First-principles data

monoclinic NbTaO$_5$(20-1) (Cc), a half layer of O termination above Nb and 2 O, from the bulk band edges
functional: hybrid DFT (HSE06)
electron affinity χ: 5.5 eV

triclinic HfCa$_4$N$_4$(2-21) (P-1), HfCa4N4 termination above HfCa4N4, from the bulk band edges
functional: hybrid DFT (HSE06)
ionization potential: 3.1 eV

trigonal Nb$_3$TeI$_7$ (P3m1)
functional: r2SCAN+rVV10
E$_{exf}$ per unit area: 17.9 meV/Å²
E$_{exf}$: 83 meV/atom
electrostatic potential step across the monolayer: 0.66 eV
vertical distance between the top and bottom atoms of a layer: 3.94 Å
strain ε of the layer when freed from the bulk: 0.0 %

monoclinic HgRbSbSe$_3$(111) (P2$_1$/c), RbHgSe termination above Se, from the bulk band edges
functional: r2SCAN+rVV10
electron affinity χ: 3.6 eV

YAG (Al$_5$Y$_3$O$_{12}$), substitutional Zr impurity at the Y site (Zr$_{\mathrm{Y}}$)
functional: hybrid DFT (HSE06)
E$_{ZPL}$ (hole capture, initial charge 0): 4.95 eV
lattice relaxation energy for hole capture by the 0 charge state: 0.99 eV
avg. phonon energy (h⁺ capture at q = 0): 74 meV
lower bound on the Huang–Rhys factor S for hole capture in charge state 0: 13.4
classical energy barrier for hole capture by multiphonon emission at charge 0: 3.96 eV
peak emission energy E$_{em}$ for hole capture at charge 0 (if radiative): 3.96 eV

Cd3ZnS4 (P-43m), interstitial S
functional: r2SCAN with HSE06 band edges
(+2/+1) CTL above the VBM: 0.05 eV
(+2/+1) CTL below the CBM: 2.29 eV
(+1/0) CTL above the VBM: 0.61 eV
(+1/0) CTL below the CBM: 1.72 eV

m-ZrO$_2$, F–C defect pair (F$_{\mathrm{O}}$–C$_{\mathrm{O}}$)
functional: PBE0
remark: C_O–F_O(+7) may not be converged
(+7/+5) CTL above the VBM: 2.59 eV

dreyerite (VBiO$_4$), neutral vacant O site (Va$_{\mathrm{O}}$), O-rich
functional: DFT (r2SCAN)
formation energy before relaxation: 5.07 eV
change in net magnetic moment: 0.0 μ_B

Ba2Zn (I4/mmm)
functional: r2SCAN+rVV10
strain ε of the layer when freed from the bulk: -1.6 %
centre-to-centre layer separation in the crystal: 7.52 Å
shortest interatomic distance between layers: 4.74 Å

LaIn$_{0.75}$Sc$_{0.25}$O$_3$ (Pnma), random mixed crystal
functional: hybrid DFT (HSE06)
calculated band-gap energy: 4.9 eV

orthorhombic InBiS$_3$ (Pnma), substitutional Sn impurity at the Bi site (Sn$_{\mathrm{Bi}}$)
functional: DD-RSH-CAM
(+1/-1) CTL above the VBM: 1.27 eV
(+1/-1) CTL below the CBM: 1.02 eV

monoclinic ZnCuY(20-1) (C2/m), Y termination above Zn
functional: DFT (r2SCAN)
E$_{vac}$ − E$_F$: 3.0 eV

Sb0.25Bi1.75Se3 (Pnma), random alloy
functional: r2SCAN+rVV10
volume: 28 Å³ per atom

Sc$_{0.125}$Y$_{0.875}$VO$_4$ (I4$_1$/amd), random mixed crystal
functional: DFT (r2SCAN)
energy of mixing: 4.3 meV/atom
Ω (regular solution model): 0.234 eV per shared site
theoretical density: 4.19 g/cc
volume expansion relative to Vegard's rule: 0.0 %

monoclinic GaCs$_6$Sb$_3$ (P2$_1$/m), neutral vacant Sb site (Va$_{\mathrm{Sb}}$), Wyckoff position 2e at (0.07, 0.25, 0.77), Sb-rich limit
functional: r2SCAN+rVV10
energy of formation: 2.7 eV

inverse spinel SnZn$_2$O$_4$ (Imma), substitutional F impurity at the O site (F$_{\mathrm{O}}$), 8h position, fractional coordinates 0, 0.02, 0.23
functional: hybrid DFT (HSE06)
(+1/0) CTL above the VBM: 2.79 eV
(+1/0) CTL below the CBM: 0.03 eV

Zr2MnPd (P4/mmm), Mn and Zr on each other's sites, charge: 0
functional: DFT (r2SCAN)
swap energy ΔE$_{swap}$ for two nearby atoms: 0.91 eV

wurtzite ZnO (P6$_3$mc), Mg–Ga defect pair (Mg$_{\mathrm{Zn}}$–Ga$_{\mathrm{Zn}}$)
functional: DFT (r2SCAN)
lowest energy found at a separation of 4.56 Å relative to the nearest-neighbor pair (charge state +1): -0.02 eV

B-V2O5 (C2/c), O migration by the vacancy mechanism, charge: -2, path: the easiest that leads in all three directions
functional: r2SCAN on a learned potential's paths
3D migration barrier: 1.05 eV

orthorhombic Ca$_2$PN$_3$(010) (Cmce), Ca termination above N
functional: DFT (r2SCAN)
surface energy γ: 0.9 J m⁻²

YCuAs2 (P4/nmm), (102) surface, ending in CuAs over Y
functional: DFT (r2SCAN)
surface energy γ: 0.9 J m⁻²

xenotime-type HoAsO$_4$, As self-interstitial (As$_{\mathrm{i}}$)
functional: DD-RSH-CAM
remark: further charges may be stable; 4f levels left out
(+5/+3) CTL above the VBM: 2.55 eV
(+5/+3) CTL below the CBM: 5.57 eV
(+3/+1) CTL above the VBM: 3.75 eV
(+3/+1) CTL below the CBM: 4.37 eV
(+1/-1) CTL above the VBM: 5.61 eV
(+1/-1) CTL below the CBM: 2.51 eV

Tl4ThS4 (C2/m)
functional: r2SCAN+rVV10
volume: 29 Å³ per atom

hexagonal BaInBO$_3$F$_2$ (P6$_3$/m), neutral vacant F site (Va$_{\mathrm{F}}$), F-rich
functional: DFT (r2SCAN)
formation energy before relaxation: 5.70 eV
change in net magnetic moment: 1 μ_B

hexagonal Ca$_3$SbBO$_3$ (P6$_3$/mmc), Sb-on-O antisite defect (Sb$_{\mathrm{O}}$)
functional: r2SCAN with HSE06 band edges
remark: further charges may be stable
300 K emission peak width (FWHM) for capture of a VBM hole by the -1 charge state: 0.45 eV

wurtzite GaN (P63mc), B on Ga's site next to F on N's site
functional: hybrid DFT (HSE06)
magnetic moment (q = +2): 0 μ_B
magnetic moment (q = 0): 0 μ_B

YAM (Al$_2$Y$_4$O$_9$), (001) face, a half layer of O termination above O, Y, Y, O, O, Al, AlO$_3$, Y, Y, O, O, O, O, Y, Y, AlO$_3$, Al, O, O, Y, Y, O and 2 O, from the bulk band edges
functional: DFT (r2SCAN)
electron affinity χ: 1.1 eV

Al2O3 (R-3c), H migration by the interstitial mechanism, corundum, charge +1
functional: DFT (r2SCAN)
3D migration barrier: 0.88 eV

orthorhombic Rh$_2$GeSb(110) (Pmc2$_1$), GeSb termination above Rh
functional: DFT (r2SCAN)
surface energy γ: 1.3 J m⁻²

Ca$_4$Bi$_{0.467}$P$_{1.533}$O (I4/mmm), random mixed crystal
functional: hybrid DFT (HSE06)
calculated band-gap energy: 1.8 eV

rhombohedral AlGaZn$_3$Se$_6$ (R3), substitutional Mg impurity at the Al site (Mg$_{\mathrm{Al}}$)
functional: r2SCAN with HSE06 band edges
remark: further charges may be stable
ZPL position for electron capture by a center of charge 0: 2.13 eV
E$_{rel}$ (e⁻ capture at q = 0): 0.47 eV
mean phonon energy E$_{ph}$ for capture of an electron by the 0 charge state: 19 meV
lower-bound estimate of the Huang–Rhys parameter S for electron trapping in charge state 0: 25.4
classical electron capture barrier for charge state 0: 1.44 eV
peak photon energy emitted if electron capture by the 0 charge state is radiative: 1.65 eV

hexagonal K$_2$Pb$_3$C$_3$O$_9$F$_2$ (P6$_3$/mmc)
functional: hybrid DFT (HSE06)
calculated monolayer bandgap E$_g$: 4.55 eV